{"formula": "SrBeP4O12", "sg": "C2, monoclinic", "xc": "HSE06", "calculated min. direct gap [eV]": 7.00, "volumetric mass density [g/cm3]": 2.44}